First-principles data

Task: estimate the HSE06+D3(BJ) result for InGeS₃ (P3̄1m, #162).
Answer: enthalpy of formation -0.62 eV/atom